formula  symmetry  case  theory  remark  surface energy [J/m2]
AgPt  Pmmn  (010) slab, film thickness 11.8 Å  DFT-r2SCAN  doubtful: the cells may differ in a second way, such as a distortion that only some of them made, so their differences needn't come from the stated change  1.13
BeCs2O2  C2/m  (010) slab, film thickness 11.7 Å  MACE-MPA-0 (machine-learned potential)  -  0.14
AlSc4YN6  C2/m  (100) slab, film thickness 9.5 Å  DFT (LDA)  doubtful: it includes the strain energy of another functional's geometry  2.87
CdGePAs  Cc  (010) slab, film thickness 4.1 Å  DFT-r2SCAN  -  0.53